Compound, Symmetry, System, Method, Remark, DOS near EF (about ±0.2 eV) [states/eV per atom]
tetragonal Pt2CuGa intermetallic, "I4/mmm, tetragonal", "(100) surface plane, t_film = 9.9 Å", DFT-LDA, doubtful, 0.400
tetragonal YSc2Al intermetallic, "P4mm, tetragonal", "(110) surface plane, t_film = 4.7 Å", HSEsol, -, 0.894
tetragonal hafnium zirconium niobium nitride (Hf2Zr2NbN5), "I4mm, tetragonal", "(110) surface plane, t_film = 9.0 Å", HSE03, -, 0.212
monoclinic chromium phosphide (CrP2), "C2/m, monoclinic", "(100) surface plane, t_film = 17.6 Å", hybrid DFT (HSE06), -, 0.174